We ran r2SCAN+rVV10 on Ti2P4O13S (P1, #1) and found that its mass density is 2.85 g/cm³, its energy relative to the most stable decomposition products is 95 meV/atom and its cohesive energy is 5.69 eV/atom.

When Mg3BiN (Pm-3m) is calculated with r2SCAN+rVV10, the mass density is 5.83 g/cm³, the energy relative to the most stable decomposition products is -30 meV/atom and the cohesive energy is 3.22 eV/atom.

When CuAuSi3 (Pmma, #51) (nonmagnetic calculation) is calculated with DFT (r2SCAN), the mass density is 6.34 g/cm³, the cohesive energy is 4.21 eV/atom and the density of states at the Fermi level is 0.198 per eV per atom.

We ran DFT (r2SCAN) on K2Na2HgSb2 (P42/mbc, #135) and found that its mass density is 3.59 g/cm³ and its cohesive energy is 1.70 eV/atom.

When Sr8Bi6PaSbO24 (P-1, #2) is calculated with hybrid DFT (HSE06), the mass density is 7.27 g/cm³.

When NaBe6Al4SbO15 (R3m, #160) is calculated with DFT (r2SCAN), the mass density is 3.87 g/cm³, the energy relative to the most stable decomposition products is 78 meV/atom and the cohesive energy is 5.91 eV/atom.

When Rb2O2 (Immm, #71) is calculated with DFT (r2SCAN), the mass density is 3.81 g/cm³, the energy relative to the most stable decomposition products is -93 meV/atom and the cohesive energy is 2.92 eV/atom. In the lab, Rb2O2 (Immm) shows a density of 3.65 g/cm³ (273 K).

We ran DFT (r2SCAN) on GaSi2P (R3m) and found that its mass density is 3.22 g/cm³ and its cohesive energy is 4.13 eV/atom.

We ran DFT (r2SCAN) on ScB3 (P6/mmm, #191) and found that its mass density is 2.94 g/cm³, its energy relative to the most stable decomposition products is 319 meV/atom, its cohesive energy is 6.01 eV/atom and its density of states at the Fermi level is 0.29 per eV per atom.

We ran DFT (r2SCAN) on CaB2C16 (Cm, #8) (nonmagnetic calculation) and found that its mass density is 1.93 g/cm³ and its cohesive energy is 7.24 eV/atom.

We ran r2SCAN+rVV10 on BaAu2SnS4 (I222, #23) and found that its mass density is 6.23 g/cm³, its energy relative to the most stable decomposition products is 24 meV/atom and its cohesive energy is 4.07 eV/atom. As measured, BaAu2SnS4 (orthorhombic, C2221) has a density of 6.34 g/cm³ (calculated from lattice parameters).

When NaCu3S3 (P63/mmc, #194) (nonmagnetic calculation) is calculated with r2SCAN+rVV10, the mass density is 4.31 g/cm³, the cohesive energy is 3.74 eV/atom and the density of states at the Fermi level is 0.694 per eV per atom.

We ran r2SCAN+rVV10 on CoIr2S4 (Fd-3m, #227) and found that its mass density is 7.96 g/cm³, its energy relative to the most stable decomposition products is 12 meV/atom and its cohesive energy is 5.14 eV/atom.

When MoSi2N4 (R3m, #160) is calculated with DFT (r2SCAN), the mass density is 4.67 g/cm³, the energy relative to the most stable decomposition products is -56 meV/atom and the cohesive energy is 5.97 eV/atom.

We ran DFT (r2SCAN) on Ca3Sc4O8 (P4332, #212) and found that its mass density is 3.75 g/cm³, its energy relative to the most stable decomposition products is 83 meV/atom, its cohesive energy is 6.37 eV/atom and its density of states at the Fermi level is 0.26 per eV per atom.

We ran r2SCAN+rVV10 on Cu2TiTe4 (I-42m) and found that its mass density is 5.79 g/cm³, its cohesive energy is 3.56 eV/atom and its density of states at the Fermi level is 0.378 per eV per atom.